Computed values

We ran PBEsol+D3(BJ) on a 2D slab of CdSnS2 (space group R3m) (layer count 1) (remark: doubtful) and found that its CBM depth below vacuum is 5.5 eV.
When the (010) face of GaAlN2 (space group Pmc2_1) (10.9 Å thick layer) is calculated with PBE0@PBE, the CBM depth below vacuum is 2.8 eV.
When a 2D slab of WMoO6 (space group Amm2) (layer count 1) is calculated with DFT (PBE) (remark: doubtful), the CBM depth below vacuum is 8.7 eV.
When a 2D slab of BiSb3Se2Te4 (space group Cm) (2-layer stack) is calculated with r²SCAN+D3(BJ) (remark: doubtful), the CBM depth below vacuum is 4.4 eV.